Computed values

Q: What does PBEsol + Boltzmann transport with a constant mean free path give for IrSn2 in Fm-3m (r2SCAN structure) (remark: the same calculation in r2SCAN missed its lab check)?
A: The low-field Hall coefficient R_0 at T = 295 K is 4.00 ×10⁻¹⁰ m³/C.

Q: What does r2SCAN+rVV10 give for the reaction Mo(MeCp)(CO)2(NO) → O* + C8H7MoNO2* (Mo(MeCp)(CO)2(NO) = dicarbonyl(methylcyclopentadienyl)(nitrosyl)molybdenum) on Cu (111), bare (0.88 nm² cell)?
A: The N–O separation at the saddle point for the bond that breaks is 1.74 Å, the lower bound on the imaginary frequency along the reaction coordinate at the transition state is 460 cm⁻¹ and the zero-point vibrational energy (ZPVE) correction to the transition-state energy vs separated reactants is -0.10 eV.

Q: What does HSE06 ΔSCF give for a Si atom (bonded to 2 Si at 2.35 Å and 2 Ge at 2.38 Å; 0.7 Å into the Si from the interface) in a stack of pseudomorphic Ge on Si(001) (remark: atoms' shifts narrowly missed their lab check; one small model of the interface; the frozen core made Si's shifts 12% too large in test molecules)?
A: The Si 2p core-level shift with respect to the mean binding energy in the silicon interior is 0.01 eV.

Q: What does PBEsol give for randomly placed interstitial O atoms in W in Im-3m (12.0 per 100 lattice sites) (remark: not fully relaxed)?
A: The theoretical density is 18.6 g/cm^3 and the volume change relative to the perfect crystal with the same number of lattice sites (uncertainty at least 0.5 percentage points) is 6.6 %.

Q: What does r2SCAN+rVV10 give for the reaction O(g) → O(surface) on initially bare RuAl(110), after adsorbing 8.0 O per nm² (1.00 nm² cell) (remark: this method missed its lab check; a rebuilt layer, which a real surface needn't reach; r2SCAN+rVV10's magnetism here may be an artefact)?
A: The integral reaction energy at this coverage, averaged from zero coverage is -6.59 eV.

Q: What does PBE0-D3(BJ) give for the gas-phase reaction Zn(NMe2)(OiPr) → Zn(OiPr) + NMe2?
A: The Zn-N internuclear distance to the outgoing ligand in the undissociated reactant is 1.787 Å, the total Mayer-Wiberg bond order to the leaving ligand is 0.54, the relaxed stretching force constant of the bond being broken is 369 N/m, the net Bader charge on the leaving group in the reactant is -0.52 e and the D_e (frozen fragment geometries) is 281 kJ/mol.

Task: estimate the LAK on r2SCAN geometries result for an In atom (bonded to 5 O at 2.06 to 2.24 Å) in In-Ga-Zn oxide (amorphous, 4:2:3 metal atomic ratio) (defect-free, quenched sample 2) (remark: such values missed their lab check, which had only other elements; a learned potential made the glass).
Answer: ¹¹⁵In C_Q 238 MHz

Q: What does PBEsol ΔSCF on r2SCAN+rVV10 geometries give for an S atom (bonded to 2 O, and to Co of the surface) of intact adsorbed SO2 on CoSi2(111) (bare, Si-Co-Si termination) (coverage 0.91 per nm²) (remark: not checked against measurements)?
A: The XPS chemical shift of S 2p3/2 vs. S bonded to 2 O in SO2(g) (adsorbate-free surface work function added) is -4.44 eV.

Q: What does scalar-relativistic PBE0 give for the isolated neutral He–Co diatomic system (lowest electronic state found, relative to the separate atoms) (remark: not checked against measurements)?
A: The two-body interaction energy at 0.25 Å separation is 758.8 eV, the two-body interaction energy at 0.3 Å separation is 491.2 eV, the two-body interaction energy at 0.35 Å separation is 329.1 eV, the two-body interaction energy at 0.4 Å separation is 227.7 eV, the two-body interaction energy at 0.45 Å separation is 162.3 eV and the two-body interaction energy at 0.5 Å separation is 118.8 eV.

Task: estimate the HSE06 on r2SCAN geometries result for an In atom (with a share of the trapped electrons; neighbours O at 2.18, 2.27, 2.27, 2.30 and 2.37 Å; nearest metal In at 3.07 Å; 2.76 Å from the defect) at interstitial H (charge -1; as a hydroxyl; nearest metals Ga at 2.5 Å, Ga at 2.6 Å, In at 2.8 Å, Ga at 3.1 Å and Ga at 3.1 Å) in In-Ga-Zn oxide (amorphous, 2:1:1 metal atomic ratio) (remark: such values missed their lab check, which had only other elements; a learned potential made the glass; it may ionize in a larger cell; metals trap two of the electrons, and in HSE06 such forms are almost never as stable as charge +1; includes a lasting rearrangement of the glass).
Answer: ¹¹⁵In C_Q -184 MHz and quadrupolar asymmetry 0.23

Task: estimate the PBE0-D3(BJ)//ωB97X-D3(BJ) result for gaseous NHF⁺ (singlet, cation of: fluorohydridonitrogen) (remark: a ground state's spin is unsure).
Answer: triplet energy relative to the singlet (without ZPE) 0.06 eV

Q: What does r²SCAN give for an O atom (bonded to 3 In and 1 Zn; 3.43 Å from the defect) at interstitial H (charge -1; as H on metal; nearest metals Zn at 1.7 Å, In at 1.8 Å, Zn at 2.8 Å, In at 2.8 Å and Ga at 2.9 Å) in InGaZnO4 in the amorphous state (remark: not checked against measurements; a learned potential made the glass; usually not the lowest form at this charge; without the cell's charged background, about 0.2 eV higher per unit of positive charge; with the core hole its sign may differ)?
A: The initial-state ΔBE(O 1s) vs. the O mean in the defect-free film is 0.07 eV and the defect-induced initial-state shift in the O 1s binding energy of the same atom is -0.05 eV.

Task: estimate the transition-state theory on optB88-vdW//r2SCAN+rVV10 result for the reaction O-H* + Ru(EtCp)2 → O-Ru(EtCp)* + EtCpH (Ru(EtCp)2 = bis(ethylcyclopentadienyl)ruthenium) on a-Si2N2O with NH2, OH and NH surface densities of 1.7, 3.4 and 3.4 nm⁻² (1.18 nm² cell, gas at 10 Pa) (remark: r2SCAN+rVV10 missed its lab check on sticking probabilities; its edge-sharing tetrahedra may be unusually reactive; one patch of a glass that a learned potential made; the slab has a lower form).
Answer: log10 of the site-normalized net reaction rate in s⁻¹ at 150 °C, with competing channels neglected -16.7, log10 of the site-normalized net reaction rate in s⁻¹ at 250 °C, with competing channels neglected -12.6, log10 of the site-normalized net reaction rate in s⁻¹ at 350 °C, with competing channels neglected -9.9 and log10 of the site-normalized net reaction rate in s⁻¹ at 450 °C, with competing channels neglected -8.0

Q: What does rev-vdW-DF2 give for Al(CH2CHCH2)(CH3)/NiAl(110) with mixed Al/Ni termination?
A: The q_ads (Bader) is 0.35 e, the adsorption-induced work function shift Δφ for a surface area of 0.94 nm² per adsorbate is -0.58 eV and the highest harmonic vibrational frequency of the adsorbate is 3096 cm⁻¹.

Task: estimate the r2SCAN-D4/SMD//B3LYP-D4 result for Si–Si bond breaking by F⁻ attack on Si(OH)F2-SiH3 in water (cluster model for Si) (3 further explicit waters, etchant at 1 mol/L, associative path) (remark: this method missed its lab check).
Answer: effective activation Gibbs energy at 25 °C (maximum rise above the lowest preceding minimum, reactants included) 67.6 kJ/mol and base-10 logarithm of the per-bond Eyring rate in s⁻¹ at 25 °C and an etchant concentration of 1 mol L⁻¹ 0.9

Task: estimate the r²SCAN result for 4H-SiC (P63mc) doped with 3.8×10²⁰ cm⁻³ Al (0.781% of the Si sublattice) (periodic array of neutral dopants, site beside 4 C (hexagonal), at the undoped r2SCAN lattice, site symmetry 3m, no spin-orbit coupling) (remark: not checked against measurements; another form is close in energy, and other methods may prefer it).
Answer: energy shift of the top of the valence band on doping, with the cores of the host atoms lined up 0.058 eV, Bloch character retained by the valence band edge 83 %, atom-projected weight of Al at the valence band edge E_V 1.4 %, host-core-aligned shift of the conduction band minimum (CBM) with doping 0.017 eV, conduction-band-edge spectral weight after doping 99 % and percentage contribution of aluminum to the conduction band minimum (CBM) 0.2 %

Q: What does PBEsol ΔSCF on r2SCAN+rVV10 geometries give for a C atom (bonded to 2 H, C and Zn; one of 2 alike) of intact adsorbed ZnEt2 on bare, unpassivated (100) MgO (coverage 0.71 per nm²) (remark: not checked against measurements)?
A: The core-level C 1s binding-energy shift (relative to C bonded to 2 H, C and Zn in gaseous ZnEt2) is -1.41 eV.

Task: estimate the RPBE//rev-vdW-DF2 result for the reaction SiBr3N(CH3)2* → SiBr2N(CH3)2* + Br* on Si-terminated C54-TiSi2(111) (remark: the reactant is unbound in this method, so this means little).
Answer: E_a from the adsorbed reactant 0.72 eV

Task: estimate the transition-state theory on rev-vdW-DF2//r2SCAN+rVV10 (no better than guessing on published processes) result for the initial uptake of tricarbonyl(1,3-cyclohexadiene)ruthenium after the inhibitor butanal (100 Pa; a full layer wherever it stays) on bare TiN(100) versus amorphous Si3N4 with 4.3 NH2 and 4.3 NH per nm² (precursor at 10 Pa) (remark: this method missed its lab check on sticking probabilities; first steps on ideal surfaces, not a film's selectivity; one patch of a glass that a learned potential made; the slab has a lower form; this approach missed its lab check on selectivity; uptake on TiN(100) may be too low).
Answer: lg of the uptake rate on TiN(100) relative to that on Si3N4, at 150 °C -44.8, lg of the uptake rate on TiN(100) relative to that on Si3N4, at 250 °C -36.6 and lg of the uptake rate on TiN(100) relative to that on Si3N4, at 350 °C -31.1

Task: estimate the scalar-relativistic r2SCAN result for an isolated pair of neutral F and Sn atoms (lowest electronic state found, spin-unrestricted).
Answer: N↑ − N↓ at 0.2 Å separation 1, N↑ − N↓ at 0.25 Å separation 1, N↑ − N↓ at 0.3 Å separation 1, N↑ − N↓ at 0.35 Å separation 1, N↑ − N↓ at 0.4 Å separation 3 and N↑ − N↓ at 0.45 Å separation 3

Q: What does one-shot HSE06 on r2SCAN+rVV10 orbitals and geometries give for a free-standing (001) film of 6 cation layers cut from monoclinic (P21/c) HfO2 (2×1 cell, bare, doped with 2 Gd for Hf and 1 O vacancy per 53 Å² cell, dopants in the middle layers) (remark: not checked against measurements; the doped film is only metastable; the k-mesh can miss a band edge; 4f levels left out)?
A: The ionization potential (IP) at the face with the higher vacuum level is 8.19 eV, the E_vac − E_VBM at the surface with the lower E_vac is 7.66 eV, the electron affinity referenced to the higher of the slab's two vacuum levels is 3.37 eV, the electron affinity relative to the lower of the film's two vacuum levels is 2.85 eV and the calculated band gap (counting any surface states) is 4.8 eV.

Q: What does DD-PBE0 on HSE06 geometries give for Fe in an interstitial position (Fe_i) in β-Si3N4 (charge +2, spin 2, about Ci symmetry, nucleus: Si with 4 N at 1.70 to 1.77 Å, 2.84 Å from the atom with the most spin, mean of 2 alike)?
A: The integrated spin magnetization in the atom's Voronoi volume is 0.000 electrons.

Task: estimate the r2SCAN+rVV10 result for a top Hf atom (originally bonded to 4 O and 3 Cl) carrying 4 hfac (the surface has 4 Cl fewer) on chlorine-terminated m-HfO2(-111) with a Cl surface density of 9.2 nm⁻² (1.31 nm² cell) (remark: crowded by its periodic images; includes the strain of a crowded layer).
Answer: Bader partial charge on the hafnium atom 2.81 e, sum of the Bader charges of the ligands -2.89 e, outward shift of the Hf atom 5.56 Å and no. of Hf-surface bonds left 0.0

Q: What does r2SCAN with semicore states give for an O atom (bonded to 1 Ga and 3 Zn at 1.87 to 2.17 Å) in non-crystalline Ga-Zn oxide of metal composition Ga:Zn = 1:2 (defect-free, quenched sample 1) (remark: such values missed their lab check; a learned potential made the glass)?
A: The nuclear quadrupole coupling constant C_Q of ¹⁷O is 2.05 MHz.